PBEsol at r2SCAN's lattice run on β-silicon nitride in P63/m, #176, silicon interstitial, q = -3, C3h finished: average Si–Si bond length over 3 bonds to the defect Si = 2.361 Å
PBEsol at r2SCAN's lattice run on diamond cubic Si in Fd-3m, Bi on Si's site next to interstitial Si, charge +1, Cs symmetry finished: average distance between the defect Si atom and 3 neighboring Si atoms (64-site supercell, single k-point) = 2.485 Å